[DFT-r2SCAN] YMg3Zn4 (P4/mmm): dNN(Mg–Zn) = 2.83 Å, dNN(Y–Zn) = 2.97 Å
[r2SCAN+rVV10] Cs2HgTeBr6 (Fm-3m): DOS at the Fermi level (SOC included) = 0.03 per eV per atom
[r2SCAN+rVV10] SrCaBiI (R-3m): absolute value of eQV_zz/h at the calcium nucleus = 0.747 MHz, highest NQR transition frequency for Ca = 0.160 MHz, zz component of the Bi electric-field-gradient tensor in its principal axis system = 5.16 ×10²¹ V/m², EFG asymmetry (Bi) = 0.00, absolute value of eQV_zz/h at the bismuth nucleus = 52.7 MHz, highest NQR transition frequency for Bi = 8.78 MHz
[r2SCAN+rVV10] NiMnFeTe3 (P21/m): DOS at the Fermi level (SOC included) = 0.45 per eV per atom
[DFT-r2SCAN] BaCm(PO4)2 (#15): M_tot = 6 μB per formula unit, saturation magnetization = 0.44 T, spin polarization P at the Fermi energy = 100 %
[r2SCAN shifted to the HSE06 gap] CuGeON (#26): refractive index at 589 nm for light polarized along a = 2.41, refractive index along the b axis at 589 nm = 2.11, c-axis refractive index at 589 nm = 2.27
[DFT-r2SCAN] intermetallic FeCu2Al4 (#139): K0 = 120 GPa
[DFT-r2SCAN] Fe2IrSi (iron iridium silicide) (#71): unscreened Drude plasma energy = 5.46 eV, minimum principal-axis bare plasma energy ħω_p,min = 4.30 eV, lowest plasmon frequency = 21.21 eV, αs (opaque sample) = 44 %, luminous transmittance T_lum for a 10 nm thin film = 25 %, width of the energy range where the principal components of Re ε differ in sign = 0.00 eV
[DFT-r2SCAN] intermetallic TiCuGaAl (#47): dNN(Cu–Al) = 2.69 Å, dNN(Ti–Ga) = 2.69 Å
[r2SCAN+U shifted to the HSE06 gap] GdCrF6 (gadolinium chromium fluoride) (#148): long-wavelength index of refraction = 1.49, electronic contribution to the dielectric constant = 2.23, real refractive index (589 nm) = 1.50, optical anisotropy Δn in the long-wavelength limit = 0.007, double refraction for 589 nm light = 0.007, constringence = 71
[r2SCAN+rVV10] Cs2CuICl6 (#139): absolute value of eQV_zz/h at the copper nucleus = 49.0 MHz, highest NQR transition frequency for Cu = 24.5 MHz, zz component of the I electric-field-gradient tensor in its principal axis system = 149 ×10²¹ V/m², EFG asymmetry (I) = 0.00, absolute value of eQV_zz/h at the iodine nucleus = 2485 MHz, highest NQR transition frequency for I = 746 MHz
[r2SCAN + SOC] La6Ga11TaO28 (lanthanum gallium tantalum oxide) (#5): spin splitting of the valence band = 26 meV, conduction-band spin splitting = 0.00 meV
[r2SCAN+U] NaVH3BP2O10 (#15): shear modulus = 42.2 GPa, E-modulus = 104 GPa, transverse contraction ratio = 0.23, crystal density = 2.92 g/cm^3, bulk modulus under hydrostatic loading = 60.2 GPa, elastic anisotropy index Aᵁ = 0.94
[r2SCAN+rVV10] Tl3ScPu2Te6 (thallium scandium plutonium telluride) (#12): me* = 10.00 m0
[DFT-r2SCAN] intermetallic Y4ScMg (#123): width of the energy range where the principal components of Re ε differ in sign = 0.00 eV, avg. Im ε_inter for λ from 800 to 2500 nm = 28
[DFT-r2SCAN] Mo4GaAlC2 (molybdenum gallium aluminum carbide) (#187): C11 = 326 GPa, C12 = 96.5 GPa, C13 = 164 GPa, C33 = 341 GPa, C44 = 143 GPa
[DFT-r2SCAN] La12Fe5C15 (P-62m): total magnetic moment per atom = 0.00 μB per atom
[r2SCAN+U+rVV10] Co(OH)F (#160): Bader volume averaged over Co sites = 9.7 Å3, Bader volume averaged over O sites = 14.6 Å3, Bader volume averaged over H sites = 1.8 Å3, Bader volume averaged over F sites = 14.5 Å3
[r2SCAN+rVV10] SnTaS4 (tin tantalum sulfide) (#12): colour parameter L* = 64, CIELAB a* (+ red, − green) = 1, CIE b* = 1, C* (CIELAB color) = 2
[DFT-HSE06] RbCoTiS3 (rubidium cobalt titanium sulfide) (#11): theoretical band-gap energy = 0.89 eV
[r2SCAN shifted to the HSE06 gap + SOC] Bi5Al3Br12 (R-3c): long-wavelength index of refraction = 2.34, electronic contribution to the dielectric constant = 5.48, real refractive index (589 nm) = 2.42, optical anisotropy Δn in the long-wavelength limit = 0.193, double refraction for 589 nm light = 0.574, direct absorption onset at α = 1 μm⁻¹ = 1.84 eV
[DFT-r2SCAN] EuTa2O6 (europium tantalum oxide) (#62): largest sphere-integrated spin magnetisation = 6.62 μ_B, energy of the lowest competing magnetic order relative to the lowest altermagnetic order = -5.5 meV per magnetic atom
[r2SCAN+rVV10] RbNa5Te3 (rubidium sodium telluride) (#63): average Bader charge of Rb = 0.80 e, average Bader charge of Na = 0.82 e, average Bader charge of Te = -1.63 e
[r2SCAN+U] CaMnTeO6 (#149): average Bader charge of Ca = 1.69 e, average Bader charge of Mn = 2.02 e, average Bader charge of Te = 3.43 e, average Bader charge of O = -1.19 e